Computed values

formula; symmetry; functional; calculated band gap [eV]
CsPaSe3; Pnma; HSE06; 2.3